Computed values

We ran DD-PBE0 on HSE06 geometries on Sc$_{\mathrm{Hf}}$–Mg$_{\mathrm{Hf}}$ in ferroelectric orthorhombic HfO$_{2}$ (charge 0, spin 1/2, about C1 symmetry, nucleus: Hf with 7 O at 2.07 to 2.23 Å, 2.12 Å from the atom with the most spin) (remark: a lower, rearranged state exists; the electron may be partly the host's own; the isotropic part lacks core polarization) and found that its ¹⁷⁷Hf Fermi contact hyperfine interaction is -19.1 MHz and its ¹⁷⁷Hf dipolar HFC A$_{dip}$ (A∥ = A$_{iso}$ + 2A_dip) is -0.68 MHz.